Within r²SCAN molecular dynamics, the recoil ejection of N from the surface of N/Mo(100) at a coverage of 15.2 atoms/nm² (outermost N atom with 3 N-Mo bonds to the surface, recoil along the outward surface normal, 0.79 nm² cell, 0 K) (remark: not checked against measurements) is found to have an outward kinetic energy left to the N once it has escaped (estimated after a recoil of 8.299 eV) of 0.16 eV and an outward kinetic energy left to the N once it has escaped (estimated after a recoil of 11.22 eV) of 3.25 eV.